crystal; space group; case; method; Bader charge on I for defect charge state q = +2 [e]; Bader charge on I for defect charge state q = 0 [e]
cubic ordered Ga0.875Al0.125As; F-43m; iodine substituting for arsenic, an ordered alloy, on the 16e site with 1 Al + 3 Ga neighbours at a mean 2.45 Å; DFT-r2SCAN; -0.53; -0.58